r2SCAN on r2SCAN+rVV10 geometries gives a surface O atom (bonded to Si, and to B of the adsorbate; 0.9 Å below the adsorbate-free surface's top heavy atom) beside reacted BCl3 (split into BCl2 (on O) and Cl (on Si)) on dehydrated amorphous SiO₂ with strained, exposed Si sites and 1.4 free OH/nm² (coverage 0.69 × 10¹⁴ cm⁻²) (remark: one small patch, and a learned potential made the glass; the surface is metastable, as it has a lower form; other products may be lower) a Bader charge of O (ground state) of -1.60 e and a Bader charge of O (with the core hole, counting its charge) of -0.91 e.
r2SCAN+rVV10 predicts that N2O adsorbed on fluorinated rutile TiO2(110), with 5.2 terminal F and 5.2 bridging F per nm² (coverage 0.87 per nm², intact) (remark: the surface is metastable, as it has a lower form) has a shortest nonbonded distance from adsorbate O to surface Ti of 3.72 Å, a largest change in N-O bond length on adsorption of 0.002 Å and a largest change in N-N bond length on adsorption of -0.002 Å.
r2SCAN predicts that an O atom (neighbours Zn at 1.91 Å (which has 5 O), Zn at 1.99 Å (4 O), Zn at 2.05 Å (4 O), In at 2.11 Å (5 O)) in amorphous oxide of In and Zn in the atomic ratio 1:3 (undefected host, quenched structure no. 4) (remark: not checked against measurements; a learned potential made the glass) has an initial-state O 1s binding-energy shift (relative to its element's mean in the defect-free film) of -0.15 eV.
PBEsol on rescaled r2SCAN geometries (VASP) gives Sn_Ga at the (110) APB in cubic gallium(III) arsenide in F4̄3m (after a lateral shift from the ideal structure, charge state +1) (remark: not checked against measurements) a segregation energy (on the site nearest the fault plane, negative if bound) of -0.238 eV.
r2SCAN predicts that an O atom (bonded to 1 In and 2 Ga; 3.67 Å from the defect) at interstitial H (charge -1; as a hydroxyl; nearest metals Ga at 2.3 Å, In at 2.5 Å, In at 2.8 Å, In at 3.1 Å and In at 3.4 Å) in amorphous oxide of In and Ga in the atomic ratio 1:1 (remark: not checked against measurements; a learned potential made the glass; metals trap two of the electrons, and in HSE06 such forms are almost never as stable as charge +1; includes a lasting rearrangement of the glass; without the cell's charged background, about 0.2 eV higher per unit of positive charge; with the core hole its sign may differ) has an initial-state O 1s binding-energy shift (relative to its element's mean in the defect-free film) of 0.17 eV and an initial-state O 1s binding-energy shift (relative to the same atom without the defect) of -0.21 eV.
scalar-relativistic Hartree-Fock gives a free pair of neutral strontium and rhodium atoms (head-on approach along the lowest potential curve found, at the stated c.m. energy) (remark: not checked against measurements) a distance of closest approach (at 3 eV) of 1.989 Å, a distance of closest approach (at 10 eV) of 1.640 Å, a distance of closest approach (at 30 eV) of 1.397 Å, a distance of closest approach (at 100 eV) of 1.136 Å, a distance of closest approach (at 300 eV) of 0.910 Å and a distance of closest approach (at 1000 eV) of 0.667 Å.
CCSD(T)//ωB97X-D3(BJ) predicts that gaseous TeO2(OH)2 (name: dihydroxodioxotellurium) (remark: not checked against measurements) has a vertical ionization energy of 11.80 eV, an adiabatic ionization energy of 11.07 eV, a vertical electron affinity of 1.02 eV, an adiabatic electron affinity of 2.23 eV and an anion vertical detachment energy of 3.58 eV.
PBEsol ΔSCF on r2SCAN+rVV10 geometries predicts that a Hf atom (bonded to 4 Cl and H) of intact adsorbed HfCl4 on H–Si(100)(2×1) with one Si–H bond per dimer atom (coverage 0.85 × 10¹⁴ cm⁻²) (remark: its lab check passed, but had no case like this; its calibration, in a metal, may not carry over; less sure, as electrons probably drifted into a level that the hole pulls down; less sure for a transition metal in a compound) has a core-level Hf 4f7/2 binding energy (from the vacuum level of the adsorbate-free surface, calibrated to one measured line) of 22.04 eV.
HSE06 + one-dimensional multiphonon theory gives Sb incorporated on the N sublattice in beta-trisilicon tetranitride in P6₃/m (N site in a shell of 3 Si, mean radius 1.74 Å, charge states -2 and -3 with net moments of 0 μB and 1 μB respectively) (remark: it has rearranged away from the named sites; one charge is never the lowest (negative U); the repulsion is overstated; depends on where the coupling is taken; such values missed their lab check badly, and real capture can be far faster) a direct multiphonon capture cross-section at 300 K (electron capture at charge -2) of 7.6e-20 cm², a direct multiphonon capture cross-section at 150 K (electron capture at charge -2) of 1.9e-21 cm², a direct multiphonon capture cross-section at 450 K (electron capture at charge -2) of 4.2e-19 cm², a direct multiphonon capture coefficient at 300 K (electron capture at charge -2) of 1e-12 cm³/s and an activation energy of the capture cross-section near 300 K (electron capture at charge -2) of 0.12 eV.
r2SCAN gives an O atom (bonded to 2 In and 1 Ga; 2.33 Å from the defect) at an O vacancy (charge +2; the missing O was bonded to 3 In and 1 Ga; nearest metals In at 2.2 Å, Ga at 2.3 Å, In at 2.3 Å, In at 2.8 Å and Ga at 3.1 Å) in amorphous oxide of In and Ga in the atomic ratio 3:1 (remark: not checked against measurements; a learned potential made the glass; without the cell's charged background, about 0.2 eV higher per unit of positive charge; with the core hole its sign may differ) an initial-state O 1s binding-energy shift (relative to its element's mean in the defect-free film) of 0.05 eV and an initial-state O 1s binding-energy shift (relative to the same atom without the defect) of 0.37 eV.
r2SCAN+rVV10 gives In/Ta co-doped orthorhombic Pbcn HfO₂ with 6.25% In and 6.25% Ta on the cation sites (unstressed, disorder represented by a single Hf₂₈In₂Ta₂O₆₄ quasirandom cell) a mean Bader charge of In of 2.04 e, a mean Bader charge of Hf of 2.74 e, a mean Bader charge of Ta of 3.05 e and a mean Bader charge of O of -1.36 e.
optB88-vdW//rev-vdW-DF2 gives BHI(ads) → BI(ads) + H(ads) on the Mo(110) surface (remark: the same calculation in rev-vdW-DF2 missed its lab check; the barrier may be far too high, as the path may not begin at the reactant's lowest pose; only an estimate, as no saddle converged) an activation barrier from the adsorbed reactant of 0.41 eV.